Task: estimate the HSE06 result for rhombohedral Sc4PdZnGa2 (R-3m) (remark: doubtful: it includes the strain energy of another functional's geometry).
Answer: formation energy -0.7 eV/atom

Task: estimate the r2SCAN-L result for hexagonal Cu12InGaSn2 (P-6m2) (remark: doubtful: it includes the strain energy of another functional's geometry).
Answer: formation energy 0.0 eV/atom

Task: estimate the MACE-MPA-0 (machine-learned potential) result for Zn3Si2GeP6 (C2).
Answer: formation energy -0.3 eV/atom

Q: What does SCAN+rVV10 give for trigonal Hf3Zr2WSi6C12 (P31m)?
A: The formation energy is -0.1 eV/atom.

Task: estimate the HSE06 result for rhombohedral AgBr3 (R-3m).
Answer: formation energy -0.3 eV/atom

Q: What does HSE06 give for rhombohedral TiTaNb2C3 (R3m) (remark: doubtful: it includes the strain energy of another functional's geometry)?
A: The formation energy is -0.8 eV/atom.

Q: What does PBEsol+D3(BJ) give for trigonal Al4P2AsSb (P3m1) (remark: doubtful: it includes the strain energy of another functional's geometry)?
A: The formation energy is -0.3 eV/atom.

Task: estimate the HSE06 result for Co3Cu (Pmmn) (remark: doubtful: the cell isn't fully relaxed).
Answer: formation energy 0.0 eV/atom

Task: estimate the r2SCAN+SOC result for orthorhombic SrZn2Al5 (Immm) (remark: doubtful: it includes the strain energy of another functional's geometry).
Answer: formation energy -0.2 eV/atom

Q: What does HSE06 give for tetragonal Ag2GaBO4 (I-4)?
A: The formation energy is -1.4 eV/atom.

Q: What does r2SCAN give for BaFeO6I (P312) (remark: not the ground state)?
A: The formation energy is -1.5 eV/atom.

Task: estimate the SevenNet-0 (machine-learned potential) result for tetragonal Nb5Pt4Cu (P4/mmm) (remark: doubtful: it relaxed to a cell whose proportions differ from the given one's by over 8%).
Answer: formation energy -0.4 eV/atom

Task: estimate the LDA result for monoclinic Sb2Te3Se2 (Cm).
Answer: formation energy 0.0 eV/atom

Task: estimate the PBEsol result for TaSnSe2 (P63/mmc).
Answer: formation energy -0.7 eV/atom

Task: estimate the r2SCAN result for rhombohedral BaRhCu2 (R-3m).
Answer: formation energy -0.1 eV/atom

Q: What does r2SCAN give for UVMoO6 (Cm) (remark: doubtful: it includes the strain energy of another functional's geometry)?
A: The formation energy is -2.8 eV/atom.